compound & space group & system & functional & remark & result \\
\hline
ScAgGe & P-62m & (10-10) surface, 3.9 Å film & DFT (PBE) & - & near-Fermi-level density of states (DOS, window half-width ≈ 0.2 eV) 1.018 states/eV per atom \\
TaV$_4$(110) surface & C2/m & 8.1 Å film & DFT (PBEsol) & - & near-Fermi-level density of states (DOS, window half-width ≈ 0.2 eV) 1.445 states/eV per atom \\
PtSeTe & P3m1 & - & PW91 & - & near-Fermi-level density of states (DOS, window half-width ≈ 0.2 eV) 0.329 states/eV per atom \\
ω-titanium(0001) surface & - & 10.4 Å film & DFT (PBE) & - & near-Fermi-level density of states (DOS, window half-width ≈ 0.2 eV) 1.397 states/eV per atom \\
PdNi2 & Immm & (100) surface, 4.0 Å film & BLYP & - & near-Fermi-level density of states (DOS, window half-width ≈ 0.2 eV) 1.676 states/eV per atom; near-E$_F$ spin polarization -79.80 %; maximum site-projected spin moment 0.888 Bohr magnetons \\
L10 AgAu & - & - & AM05+SOC & - & near-Fermi-level density of states (DOS, window half-width ≈ 0.2 eV) 0.252 states/eV per atom; Fermi-surface average of v$_F$ 11.13 10⁵ m/s \\
MoCo$_2$B$_4$(001) surface & Immm & 6.2 Å film & r2SCAN meta-GGA & - & near-Fermi-level density of states (DOS, window half-width ≈ 0.2 eV) 0.595 states/eV per atom \\
face-centered cubic ruthenium(001) surface & - & 16.9 Å film & r2SCAN meta-GGA & - & near-Fermi-level density of states (DOS, window half-width ≈ 0.2 eV) 1.232 states/eV per atom \\
TiSnS$_2$Se$_2$ & Pm & atomically thin sheet, 2 layers & BLYP & - & near-Fermi-level density of states (DOS, window half-width ≈ 0.2 eV) 0.215 states/eV per atom \\
Ta$_2$NbN$_3$(10$\bar{1}$0) surface & P$\bar{6}$2m & 4.5 Å film & DFT (PBE) & - & near-Fermi-level density of states (DOS, window half-width ≈ 0.2 eV) 0.970 states/eV per atom \\
MgIn$_2$ & - & (010) slab, about 9 Å thick ({001} on the underlying tetragonal axes) & DFT (PBEsol) & - & near-Fermi-level density of states (DOS, window half-width ≈ 0.2 eV) 0.518 states/eV per atom \\
TiVSi4 & F222 & (110) surface, 6.1 Å film & WC & - & near-Fermi-level density of states (DOS, window half-width ≈ 0.2 eV) 0.813 states/eV per atom \\
NbAl3 & - & (100) film, about 8 Å thick, with Ni for the outermost Al & DFT (PBEsol) & - & near-Fermi-level density of states (DOS, window half-width ≈ 0.2 eV) 1.043 states/eV per atom \\
TiCrO$_4$(010) surface & Cmmm & 9.7 Å film & DFT (PBE) & - & near-Fermi-level density of states (DOS, window half-width ≈ 0.2 eV) 0.331 states/eV per atom; near-E$_F$ spin polarization 100 %; maximum site-projected spin moment 2.513 Bohr magnetons \\
PtGa$_4$ & Ccce & - & rev-vdW-DF2 & doubtful & near-Fermi-level density of states (DOS, window half-width ≈ 0.2 eV) 0.354 states/eV per atom \\
LuHf$_2$Zr & P$\bar{6}$m2 & - & DFT (PBEsol) & - & near-Fermi-level density of states (DOS, window half-width ≈ 0.2 eV) 0.873 states/eV per atom; Fermi-surface average of v$_F$ 2.775 10⁵ m/s; Voigt–Reuss–Hill shear modulus 52.48 GPa; Hill-averaged Young's modulus 132.1 GPa; C11 164.5 GPa; C12 53.69 GPa \\
PbGeCTe & P3m1 & atomically thin sheet, 2 layers & DFT-LDA & - & near-Fermi-level density of states (DOS, window half-width ≈ 0.2 eV) 0.225 states/eV per atom \\
AuIn$_2$Sb$_2$(001) surface & P2/c & 8.6 Å film & PBE+D3(BJ) & - & near-Fermi-level density of states (DOS, window half-width ≈ 0.2 eV) 0.374 states/eV per atom \\
CdSnSb$_2$ & R3m & - & DFT (PBE) & - & near-Fermi-level density of states (DOS, window half-width ≈ 0.2 eV) 0.239 states/eV per atom; Fermi-surface average of v$_F$ 4.323 10⁵ m/s \\
ordered WGe$_{0.5}$Si$_{1.5}$(010) surface & Cmmm & 7.9 Å film & DFT (PBEsol) & - & near-Fermi-level density of states (DOS, window half-width ≈ 0.2 eV) 0.566 states/eV per atom \\
VS$_2$ (vanadium disulfide) & P$\bar{3}$m1 & atomically thin sheet, 2 layers & DFT (PBE) & - & near-Fermi-level density of states (DOS, window half-width ≈ 0.2 eV) 0.706 states/eV per atom \\
TiSi (titanium monosilicide) & - & (100) slab, about 10 Å thick, with V for the outermost Si & PW91 & - & near-Fermi-level density of states (DOS, window half-width ≈ 0.2 eV) 1.020 states/eV per atom \\
Ba$_2$N (dibarium nitride) & R$\bar{3}$m & - & DFT (PBEsol) & - & near-Fermi-level density of states (DOS, window half-width ≈ 0.2 eV) 0.665 states/eV per atom; Fermi-surface average of v$_F$ 2.808 10⁵ m/s \\
TiCo$_3$ & - & (111) slab, about 8 Å thick, with Pt for the outermost Co & r2SCAN meta-GGA & - & near-Fermi-level density of states (DOS, window half-width ≈ 0.2 eV) 0.682 states/eV per atom; near-E$_F$ spin polarization -60.36 %; maximum site-projected spin moment 1.353 Bohr magnetons \\